Computed values

1. YHOSe [P2₁/m], (010) slab, 9.9 Å thick film: HSE06 E_vac − E_CBM 1.93 eV
2. BaRhPt2Ga4 [R-3m]: HISS theoretical energy band gap 0.00 eV
3. NiHgF₆ [R3̄], Ga dopant on a Hg site, 1-in-4 replacement: r2SCAN net spin magnetisation per cell 1 μ_B, highest spin magnetic moment among all atomic sites 0.402 μ_B
4. Ba₂Hf₃O₈ [C2/m], (110) slab, 17.1 Å thick film: AM05 E_vac − E_CBM 0.75 eV
5. Ti₄GaAlN₂ [P6̄m2], neutral missing Al atom, 32 atoms per supercell, pure elements as reference: PET-OMat-S (machine-learned potential) defect formation energy 2.77 eV
6. Na₄MoN₂SO [P1]: PET-MAD-S 1.6 (machine-learned potential) (remark: doubtful: the cell and its end members may not have kept one structure) enthalpy of mixing ΔH_mix from the P1̄ end members Na₄MoN₂O₂ and Na₄MoN₂S₂ 12.15 meV/atom
7. MnFeAlB2 [C2/m]: optB88-vdW electronic DOS in a window of about ±0.4 eV centered on the Fermi energy 0.513 states/eV per atom, spin polarization ratio near the Fermi energy 27.42 %, highest spin magnetic moment among all atomic sites 1.024 μ_B
8. Cu₃InSe₄ [I4̄2m], (100) slab, 5.6 Å thick film: HISS theoretical lowest direct bandgap 1.543 eV
9. Ba₂LaRh [P4/nmm], (100) slab, 10.2 Å thick film: r2SCAN ⟨dNN⟩ 3.141 Å, film thickness measured between the outermost atomic centers 9.012 Å, shortest interatomic distance 2.577 Å
10. Ti₂CF₂ [P3̄m1], free-standing 2D crystal, 3 ML: mBEEF work function 4.90 eV
11. ScSeS [C2/m], (001) slab, 15.1 Å thick film: r2SCAN surface formation energy 0.37 J m-2
12. Rb4KI5 [Immm], neutral I vacancy (site 1 of 3), 30-atom cell: r2SCAN net spin magnetisation per cell 1 μ_B, highest spin magnetic moment among all atomic sites 0.025 μ_B